Calculated properties

formula; theory; remark; downhill hop rate across the step edge, per path, 25 °C [s⁻¹]; downhill hop rate across the step edge, per path, 100 °C [s⁻¹]; downhill hop rate across the step edge, per path, 250 °C [s⁻¹]; downhill hop rate across the step edge, per path, 400 °C [s⁻¹]
single gold adatom at an A-type step, with its square microfacet, on Mg(0001); transition-state theory on PBEsol with r2SCAN+rVV10's prefactor; "the same calculation in r2SCAN+rVV10 missed its lab check on barriers; the adatom is metastable, as it's lower once it enters or rearranges the surface"; 2.5e+06; 3.7e+07; 7.9e+08; 4.3e+09
single magnesium adatom at an A-type step, with its square microfacet, on Al(111); transition-state theory on PBEsol with r2SCAN+rVV10's prefactor; the same calculation in r2SCAN+rVV10 missed its lab check on barriers; 4.3e+08; 2.4e+09; 1.8e+10; 5.3e+10